DFT results

intermetallic HfRhPtIn (I-4m2, no. 119) | r²SCAN | mean Bader atomic volume of hafnium 12.7 Å^3 | mean Bader atomic volume of rhodium 18.5 Å^3 | mean Bader atomic volume of platinum 21.3 Å^3 | mean Bader atomic volume of indium 15.5 Å^3
C12H8N2O4S2 (C2/c, no. 15) | r2SCAN+rVV10 | volume 10.9 Å³ per atom
rubidium uranium zirconium sulfide Rb3U3ZrS8 (R-3m, no. 166) | r2SCAN+rVV10 | electric field gradient Vzz at Rb -6.55 ×10²¹ V/m² | (Vxx − Vyy)/Vzz at the Rb site 0.26 | abs(CQ) for Rb 21.2 MHz | highest pure quadrupole resonance frequency of rubidium 10.7 MHz | electric field gradient Vzz at Zr -0.02 ×10²¹ V/m²
intermetallic Li3Ir2Ga3 (R3m, no. 160) | r²SCAN | calculated band gap 0.00 eV